Formula & Symmetry & System & Method & Remark & Result \\
\hline
rhombohedral Ba1 Li2 Mg2 Si2 & R-3m, no. 166 & - & r2SCAN & - & lattice constant a (hexagonal axes) 4.568 Å; lattice constant c (hexagonal axes) 26.180 Å \\
D019 MoRh3 & P63/mmc & - & RPBE & not checked against measurements & Fermi surface area summed over both spins 33.1 Å⁻²; mean Fermi velocity 4.05 ×10⁵ m/s; density of states at the Fermi level 0.915 states/(eV atom) \\
unsupported 8-cation-layer (011) slab cleaved from ferroelectric o-ZrO₂ (Pca21) & - & c as the polar axis, biaxial strain of +1.5%, OH⁻/H⁺ adsorbed on the positive/negative polar surfaces, 1 each per 39 Å² & r²SCAN+rVV10 & not checked against measurements & polar displacement in the film's middle as a share of the bulk's (along the bulk's direction) 109 %; polar displacement of the cations relative to the anions in the film's middle (in-plane magnitude) 0.213 Å; polar displacement of the cations relative to the anions in the film's middle (toward the positive face) 0.210 Å \\
gas-phase reaction Sc(OtBu)3 + H2O → Sc(OH)(OtBu)2 + tBuOH & - & - & ωB97M-V//PBE0-D3(BJ) & not checked against measurements & reaction enthalpy at 298 K 8.6 kJ/mol; Gibbs energy of reaction at 298 K and 1 bar 3 kJ/mol; Gibbs energy of reaction at 500 K and 1 bar -4 kJ/mol; Gibbs energy of reaction at 700 K and 1 bar -11 kJ/mol \\